Q: What does r2SCAN give for orthorhombic LaCu2Ag3H2 (Cmmm, No. 65)?
A: The ΔEf is -0.10 eV atom⁻¹.

Task: estimate the r2SCAN result for rhombohedral AcTiO3 (R-3c, No. 167).
Answer: ΔEf -3.51 eV atom⁻¹